First-principles data

According to DFT-r2SCAN, the lanthanum scandium rhodium antimonide La₂ScRh₃Sb₄ (P4̄m2, #115) has a formation energy of -0.99 eV atom⁻¹.

According to r2SCAN+rVV10, C₈H₈N₈S₂Zn (P1̄, #2) has a formation energy of -0.02 eV atom⁻¹.

At the DFT-r2SCAN level, intermetallic Sc₅Pt₆In (Immm, #71) shows a formation energy of -1.22 eV atom⁻¹.

At the r2SCAN+U level, the strontium cobalt hafnium oxide Sr₂CoHfO₆ (P4/mmm, #123) shows a formation energy of -2.77 eV atom⁻¹.

According to DFT-r2SCAN, Ca2ZnIn8 (P4/mmm) has a formation energy of -0.30 eV atom⁻¹.

At the r2SCAN+rVV10 level, CdBiSe₂Br (C2/m, #12) shows a formation energy of -0.68 eV atom⁻¹.

At the r2SCAN+U+rVV10 level, the sodium cobalt bromide Na₄CoBr₆ (Cc, #9) shows a formation energy of -1.42 eV atom⁻¹.

According to DFT-r2SCAN, the strontium uranium plutonium nitride Sr₂UPuN₄ (P2/m, #10) has a formation energy of -1.42 eV atom⁻¹.

At the r2SCAN+U level, the calcium vanadium oxide Ca₃V₅O₁₂ (C2/c, #15) shows a formation energy of -2.85 eV atom⁻¹.

At the r2SCAN+U level, MnMgLa₂Sr₂O₈ (C2/m, #12) shows a formation energy of -3.15 eV atom⁻¹.

According to DFT-r2SCAN, intermetallic Nb₄VRu₅ (P4/mmm, #123) has a formation energy of -0.25 eV atom⁻¹.

According to DFT-r2SCAN, the sodium lithium neptunium oxide NaLi₂Np₂O₇ (I4/mmm, #139) has a formation energy of -2.77 eV atom⁻¹.

At the DFT-r2SCAN level, Ga₂Sc₆CO (Fm3̄m, #225) shows a formation energy of -1.25 eV atom⁻¹.

At the DFT-r2SCAN level, intermetallic Mg₃In₅Ga₃ (P6̄2m, #189) shows a formation energy of -0.01 eV atom⁻¹.

According to DFT-r2SCAN, Ba3Zn3Al (Cmcm) has a formation energy of -0.21 eV atom⁻¹.

At the DFT-r2SCAN level, Sr2Pd3Ge2 (C2/m) shows a formation energy of -0.71 eV atom⁻¹.

At the r2SCAN+U level, Han blue (CuBaSi₄O₁₀) shows a formation energy of -2.91 eV atom⁻¹.

At the DFT-r2SCAN level, Sr₂N₂Br (C2/c, #15) shows a formation energy of -1.26 eV atom⁻¹.

According to DFT-r2SCAN, the barium silver fluoride BaAg₃F₁₂ (R3̄c, #167) has a formation energy of -1.66 eV atom⁻¹.

At the r2SCAN+rVV10 level, the francium vanadium sulfide FrVS₃ (P1̄, #2) shows a formation energy of -1.16 eV atom⁻¹.

According to DFT-r2SCAN, YScCo2Ge2 (P-3m1) has a formation energy of -0.65 eV atom⁻¹.

At the DFT-r2SCAN level, SrK₂GeO₄ (I4̄, #82) shows a formation energy of -2.17 eV atom⁻¹.

At the DFT-r2SCAN level, the yttrium gold sulfide Y₇AuS₅ (Cmcm, #63) shows a formation energy of -1.92 eV atom⁻¹.

According to DFT-r2SCAN, intermetallic CaY₂Ag₃ (P3̄m1, #164) has a formation energy of -0.30 eV atom⁻¹.

According to r2SCAN+rVV10, MgCrO4·11H2O (P-1) has a formation energy of -1.26 eV atom⁻¹.

At the DFT-r2SCAN level, the radium palladium fluoride RaPdF₄ (Cmc2₁, #36) shows a formation energy of -2.77 eV atom⁻¹.

According to DFT-r2SCAN, the calcium fluoride CaF₂ (Fm3̄m, #225) has a formation energy of -4.25 eV atom⁻¹. As measured, CaF2 (Fm-3m) has a formation enthalpy of -1219.6 kJ/mol (fluorite, 298 K).

At the DFT-r2SCAN level, intermetallic TiIrGa (P6̄2m, #189) shows a formation energy of -0.86 eV atom⁻¹.

At the DFT-r2SCAN level, the barium copper osmium oxide BaCuOsO₅ (C2/c, #15) shows a formation energy of -1.59 eV atom⁻¹.

At the DFT-r2SCAN level, ZrMn6Ga6 (Imm2) shows a formation energy of -0.27 eV atom⁻¹.

According to DFT-r2SCAN, intermetallic Ti₃Ag₄ (I4/mmm, #139) has a formation energy of 0.01 eV atom⁻¹.

At the DFT-r2SCAN level, intermetallic NiAu₂Zn (P4/mmm, #123) shows a formation energy of -0.12 eV atom⁻¹.